DFT results

According to DFT-PBEsol, ε-TiO ((0001)-plane biaxial strain: +0.75%) (remark: doubtful: the average over energy may be far from the value at the Fermi level itself, and can even change the other way) has a density of states within about 0.2 eV of the Fermi level of 0.149 states/eV per atom.
At the PET-OMAD-S (machine-learned potential) level, TaTcIrIn in P42/mmc shows a bulk modulus of 234 GPa.
According to SCAN, Ta₃NbO₁₀ in No. 1 (-1.5% [100] uniaxial strain) has a theoretical band gap of 3.30 eV.
At the PET-MAD-S 1.6+D3(BJ) (machine-learned potential) level, Cs4MgCdSi2 in C2/m shows a volume of 40.3 Å³/atom.
At the DFT (LDA) level, Co3Cu5 in P4/mmm shows a density of states within about 0.2 eV of the Fermi level of 0.923 states/eV per atom, a spin polarisation near the Fermi level of -59.56 %, a largest spin moment on one atom of 1.520 μB, a magnetocrystalline anisotropy (positive for an easy axis) of 0.090 meV/atom, a magnetocrystalline anisotropy per volume (positive for an easy axis) of 1.370 MJ/m³ and an orbital moment of the most magnetic element of 0.067 μB.
At the GFN1-xTB (tight binding) level, WNb₂S₄Se₂ in No. 156 ((0001)-plane biaxial strain: +4.5%) (remark: doubtful: it relaxed to a cell whose proportions differ from the given one's by over 8%) shows a density of states within about 0.2 eV of the Fermi level of 1.103 states/eV per atom, an energy relative to the unstrained cell of 32.44 meV/atom and a mean in-plane stress, positive in tension of 5.993 GPa.
At the DFT-PBEsol level, Li₅PS₄Cl₂ in No. 38 shows a theoretical band gap of 2.63 eV.
At the DFT-PBEsol level, NiCu in C2 shows a lattice constant a of 8.604 Å, a lattice constant b of 4.956 Å, a lattice constant c of 4.303 Å, a density of 9.402 g/cm³, a mean distance to the nearest neighbour of 2.459 Å and a β of the conventional cell of 109.7 °.
At the MACE-MPA-0 (machine-learned potential) level, MnAu₂In in No. 47 shows a bulk modulus of 94 GPa.
According to DFT-r2SCAN, MgNi5Sn in P4/mmm has a bulk modulus of 144 GPa.
According to DFT-PBEsol, Ni₃Au₃Sn₂ in No. 6 ((001)-plane biaxial strain: +1.6%) has a volume of 15.5 Å³/atom.
At the DFT (LDA) level, AlB₅N₅As in No. 187 (in the AlB₅N₅P lattice) shows a density of states within about 0.4 eV of the Fermi level of 0.048 states/eV per atom.
According to MACE-MPA-0 (machine-learned potential), Sr2PbSb2 in Cmc21 has a shear modulus (Hill average) of 13.48 GPa, a Young's modulus (Hill average) of 35.04 GPa, a Poisson's ratio (Hill average) of 0.299, a longitudinal speed of sound in a polycrystal of 2.870 km/s, a transverse speed of sound in a polycrystal of 1.536 km/s and an elastic Debye temperature of 154.1 K.
According to SevenNet-0 (machine-learned potential), Ti4PbSn in P-6m2 has an elastic constant C44 of 12.19 GPa, a Poisson's ratio (Hill average) of 0.401, a longitudinal speed of sound in a polycrystal of 4.221 km/s, a transverse speed of sound in a polycrystal of 1.718 km/s and an elastic Debye temperature of 217.4 K.
At the DFT-r2SCAN level, BaMgZn₂ in No. 160 shows a lattice constant a of 4.501 Å, a lattice constant c of 18.78 Å, a density of 4.419 g/cm³, a mean distance to the nearest neighbour of 2.872 Å, a shortest distance from Zn to its first shell of neighbours of 2.600 Å and a longest distance from Zn to its first shell of neighbours of 2.792 Å.
At the DFT-HSE06 level, Cd₄SSe₂Te in No. 115 (-1% [001] uniaxial strain) shows a theoretical band gap of 1.38 eV.